First-principles data

1. Sr3AgAl3Ge2 (space group P-62m): r2SCAN meta-GGA mean imaginary dielectric constant ε₂ due to interband transitions at wavelengths of 800 to 2500 nm 26
2. Na₃PbF₆ (space group #146): r2SCAN meta-GGA modulus of the Pb atomic spin moment with SO coupling 0.17 Bohr magnetons
3. Tl₂AlCr₂Te₆ (space group #12): r²SCAN+rVV10 principal EFG component Vzz at the Tl site -7.80 ×10²¹ V/m², asymmetry parameter η of the Tl EFG tensor 0.14, principal EFG component Vzz at the Al site -0.59 ×10²¹ V/m², asymmetry parameter η of the Al EFG tensor 0.43, Al quadrupolar coupling constant CQ (absolute value) 2.08 MHz, highest zero-field quadrupole resonance frequency of the Al nuclei 0.602 MHz
4. Sr₃Rh₂ (space group #65): r2SCAN meta-GGA magnetization 0.043 T, Fermi-level spin polarization 0.0 %
5. Sm2DyErN4 (space group P2/m): r2SCAN meta-GGA density-of-states mass of conduction electrons 0.45 m0, effective DOS Nc (T = 300 K) 7.6e+18 cm^-3, energy offset of the second conduction band from the first 0.00 eV, hole effective mass mh* 0.48 m0, density-of-states mass md* for holes 1.0 m0, NV (300 K) 2.5e+19 cm^-3
6. Sc2Sn3Bi (space group I41/amd): r2SCAN meta-GGA CIELAB lightness 80, CIELAB a* 4, CIELAB b* 0.00, CIELAB chroma 4
7. Sr₃AuAl₃Ge₂ (space group #189): r2SCAN meta-GGA ħω_p (intraband, unscreened) 2.31 eV, smallest principal Drude plasma energy ħω_p 2.22 eV, position of the lowest plasmon resonance 12.73 eV, αs (opaque sample) 45 %, luminous transmittance T_lum for a 10 nm thin film 18 %, energy width ΔE of the hyperbolic window 0.00 eV
8. Cs2ThI4Br2 (space group C2/m): r²SCAN+rVV10 electron effective mass along b 3.2 m0, me* at 14° from [101̄] 6.0 m0, me* at 24° from [101] 28 m0
9. Ga₂PoSe₂ (space group #109): r²SCAN+rVV10 computed Eg^dir 1.87 eV, bandgap calculated with spin–orbit coupling (SOC) 1.31 eV
10. CaIr₂AlSi (space group #129): r2SCAN meta-GGA average Bader volume of Ca 12.5 Å³, average Bader volume of Ir 28.0 Å³, average Bader volume of Al 6.7 Å³, average Bader volume of Si 10.7 Å³
11. Cs2SnI4Br2 (space group C2/m): r²SCAN+rVV10 principal EFG component Vzz at the I site 56.1 ×10²¹ V/m², asymmetry parameter η of the I EFG tensor 0.00, I quadrupolar coupling constant CQ (absolute value) 934 MHz, highest zero-field quadrupole resonance frequency of the I nuclei 280 MHz, principal EFG component Vzz at the Br site 36.6 ×10²¹ V/m², asymmetry parameter η of the Br EFG tensor 0.01
12. CoMn₂Ti₂S₈ (space group #12): r2SCAN meta-GGA 3d-projected electron count per Co site in the occupied bands 7.7, normalized first moment of the occupied Co 3d projected density of states about EF -1.85 eV, 3d-projected electron count per Mn site in the occupied bands 5.3, normalized first moment of the occupied Mn 3d projected density of states about EF -3.69 eV, 3d-projected electron count per Ti site in the occupied bands 2.6, 3p-projected electron count per S site in the occupied bands 4.6
13. Y₂MnIr₃ (space group #194): r2SCAN meta-GGA highest spin moment in any atom-centred sphere 3.48 Bohr magnetons, energy difference E_non-AM − EAM between the most stable non-altermagnetic and altermagnetic orders -53 meV per magnetic atom
14. V₄P₃ (space group #63): r2SCAN meta-GGA shear modulus G 110 GPa, modulus of elasticity 269 GPa, Poisson ratio (ν) 0.23, calculated density 5.33 g/cm^3, bulk modulus (K) 161 GPa, elastic anisotropy (universal index) 0.21
15. cubic spinel CuRh₂O₄: r²SCAN+U DOS at the Fermi level 0.72 per eV per atom
16. MnGaCr₂Te₆ (space group #146): r²SCAN+rVV10 modulus of the Mn atomic spin moment with SO coupling 4.03 Bohr magnetons, modulus of the Cr atomic spin moment with SO coupling 3.26 Bohr magnetons, modulus of the Te atomic spin moment with SO coupling 0.15 Bohr magnetons, total ms (with SOC) 10.08 μB per formula unit
17. C₁₁H₁₂O₂S₂ (space group #4): r²SCAN+SOC valence-band spin splitting Δv 0.00 meV, magnitude of the conduction-band spin splitting 0.00 meV
18. Mg₂PtGe (space group #194): r2SCAN meta-GGA principal EFG component Vzz at the Mg site -0.36 ×10²¹ V/m², asymmetry parameter η of the Mg EFG tensor 0.00, Mg quadrupolar coupling constant CQ (absolute value) 1.71 MHz, highest zero-field quadrupole resonance frequency of the Mg nuclei 0.513 MHz, principal EFG component Vzz at the Ge site 14.8 ×10²¹ V/m², asymmetry parameter η of the Ge EFG tensor 0.00
19. Ti₅MnSn₃ (space group #193): r2SCAN meta-GGA distance between the nearest titanium and manganese atoms 2.49 Å, shortest Ti–Ti bond length 2.75 Å, distance between the nearest titanium and tin atoms 2.82 Å
20. V₅Mn₄Fe (space group #123): r2SCAN meta-GGA V 3d projected DOS at the Fermi level (states/eV per V atom) 0.69, Mn 3d projected DOS at the Fermi level (states/eV per Mn atom) 0.31, Fe 3d projected DOS at the Fermi level (states/eV per Fe atom) 0.24
21. Sc₃IrGa₃Si₂ (space group #189): r2SCAN meta-GGA ħω_p (intraband, unscreened) 2.95 eV, smallest principal Drude plasma energy ħω_p 2.88 eV, position of the lowest plasmon resonance 15.78 eV, αs (opaque sample) 51 %, luminous transmittance T_lum for a 10 nm thin film 22 %, energy width ΔE of the hyperbolic window 0.00 eV
22. Mg2Pd2InGa (space group Pmc21): r2SCAN meta-GGA maximum ρλ over the transport axes 19.5 ×10⁻¹⁶ Ω m²
23. C₁₇H₁₈Br₂N₂O (space group #15): r²SCAN+rVV10 electron effective mass 2.40 m0
24. YSc2Mg8 (space group C2/m): r2SCAN meta-GGA plasma energy ħω_p 3.18 eV, root-mean-square Fermi velocity 3.77 ×10⁵ m/s, product of resistivity and mean free path 20.2 ×10⁻¹⁶ Ω m², min. plasma freq. 2.90 eV, ωp,max 3.58 eV, ρλ product along the best axis 17.1 ×10⁻¹⁶ Ω m²
25. UBr₂Cl (space group #63): r²SCAN+rVV10 Cl quadrupolar coupling constant CQ (absolute value) 10.5 MHz, highest zero-field quadrupole resonance frequency of the Cl nuclei 5.25 MHz
26. NbCuGaAl (space group #47): r2SCAN meta-GGA 4p-projected electron count per Ga site in the occupied bands 2.3, normalized first moment of the occupied Ga 4p projected density of states about EF -3.90 eV, 3p-projected electron count per Al site in the occupied bands 2.1, normalized first moment of the occupied Al 3p projected density of states about EF -4.04 eV
27. Ba2PdZn6 (space group P-3m1): r2SCAN meta-GGA computed energy band gap 0.00 eV
28. PaTiO4Cl (space group C2/m): r2SCAN meta-GGA computed Eg^dir 3.01 eV, bandgap calculated with spin–orbit coupling (SOC) 2.79 eV
29. SrPd₄As₂ (space group #136): r2SCAN meta-GGA ΔHf -0.70 eV/atom
30. SrCdCl₄ (space group #88): r²SCAN+rVV10 shifted to the HSE06 gap direct optical absorption onset E_onset at 1 μm⁻¹ 5.45 eV, computed excess of the optical onset over the energy gap 0.02 eV, direct optical absorption onset E_onset at 10 μm⁻¹ 5.98 eV, optical absorption coefficient for vertical transitions at a wavelength of 589 nm 0.00 per μm, theoretical maximum power conversion efficiency of a 0.5 μm thick solar cell from direct absorption 0.0 %
31. Mg₄HfPt₁₅ (space group #123): r2SCAN meta-GGA σ_abs/V for a small spherical nanoparticle in water at λ = 400–700 nm 12 μm²/μm³, σ_abs/V for a small spherical nanoparticle in water at λ = 700–1350 nm 4.7 μm²/μm³
32. La₅In₃O (space group #140): r2SCAN meta-GGA CIELAB lightness 77, CIELAB a* -4, CIELAB b* 8, CIELAB chroma 9